First-principles data

VRbBr3, (10-10) thin film, about 13 Å thick, with K for the outermost Rb / PBEsol+DMFT / largest lasting magnetic moment of any d shell in the paramagnetic regime: 2.954 Bohr magnetons / maximum equal-time d-shell moment: 3.046 Bohr magnetons
Ni2GeO4 [Fd-3m], Nb substituting for Ge, 1 in 4 / PBEsol+DMFT / largest lasting magnetic moment of any d shell in the paramagnetic regime: 1.872 Bohr magnetons / maximum equal-time d-shell moment: 1.907 Bohr magnetons
TiSnPtSe6 [P312] / PBEsol+DMFT / largest lasting magnetic moment of any d shell in the paramagnetic regime: 0.000 Bohr magnetons / maximum equal-time d-shell moment: 1.420 Bohr magnetons
orthorhombic NiTaP(010) surface [Pnma], 5.3 Å film / PBEsol+DMFT / largest lasting magnetic moment of any d shell in the paramagnetic regime: 0.051 Bohr magnetons / maximum equal-time d-shell moment: 1.005 Bohr magnetons / quasiparticle mass renormalization: 1.086
K4Hf3TiS8 [R-3m] / PBEsol+DMFT / largest lasting magnetic moment of any d shell in the paramagnetic regime: 1.201 Bohr magnetons / maximum equal-time d-shell moment: 1.837 Bohr magnetons / quasiparticle mass renormalization: 1.740
Co6Ga5Ge [Cmmm] / PBEsol+DMFT / largest lasting magnetic moment of any d shell in the paramagnetic regime: 0.286 Bohr magnetons / maximum equal-time d-shell moment: 1.375 Bohr magnetons
orthorhombic AuNb2 [Fmmm] / PBEsol+DMFT / largest lasting magnetic moment of any d shell in the paramagnetic regime: 0.061 Bohr magnetons / maximum equal-time d-shell moment: 1.742 Bohr magnetons / quasiparticle mass renormalization: 1.097
orthorhombic Ni2PdP [Cmcm] / PBEsol+DMFT / largest lasting magnetic moment of any d shell in the paramagnetic regime: 0.054 Bohr magnetons / maximum equal-time d-shell moment: 0.988 Bohr magnetons / quasiparticle mass renormalization: 1.273
trigonal In2Ti6O(10-10) surface [P-3m1], 5.1 Å film / PBEsol+DMFT / largest lasting magnetic moment of any d shell in the paramagnetic regime: 0.546 Bohr magnetons / maximum equal-time d-shell moment: 1.729 Bohr magnetons / quasiparticle mass renormalization: 1.528
cubic AlMn2Ta [Fm-3m] / PBEsol+DMFT / largest lasting magnetic moment of any d shell in the paramagnetic regime: 0.899 Bohr magnetons / maximum equal-time d-shell moment: 2.074 Bohr magnetons / quasiparticle mass renormalization: 1.999
trigonal NiVSi [P3m1], germanium substitutional on silicon (Ge(Si)) (next to 4 Ni), 1 in 12 / PBEsol+DMFT / largest lasting magnetic moment of any d shell in the paramagnetic regime: 0.727 Bohr magnetons / maximum equal-time d-shell moment: 2.046 Bohr magnetons
Ba3CaRu2O9 [P63/mmc], Cl substituting for O (next to 1 Ru), 1 in 18 / PBEsol+DMFT (remark: not the ground state) / largest lasting magnetic moment of any d shell in the paramagnetic regime: 1.643 Bohr magnetons / maximum equal-time d-shell moment: 2.181 Bohr magnetons
Li2ScMnSe4 [P2/m] / PBEsol+DMFT / largest lasting magnetic moment of any d shell in the paramagnetic regime: 3.916 Bohr magnetons / maximum equal-time d-shell moment: 4.041 Bohr magnetons
monoclinic Mo3VB4 [Pm] / PBEsol+DMFT / largest lasting magnetic moment of any d shell in the paramagnetic regime: 0.152 Bohr magnetons / maximum equal-time d-shell moment: 1.768 Bohr magnetons / quasiparticle mass renormalization: 1.125
tetragonal Co2YB2C [I4/mmm] / PBEsol+DMFT / largest lasting magnetic moment of any d shell in the paramagnetic regime: 0.266 Bohr magnetons / maximum equal-time d-shell moment: 1.443 Bohr magnetons / quasiparticle mass renormalization: 1.422
Ti2W5 [R-3m] / PBEsol+DMFT / largest lasting magnetic moment of any d shell in the paramagnetic regime: 0.114 Bohr magnetons / maximum equal-time d-shell moment: 1.594 Bohr magnetons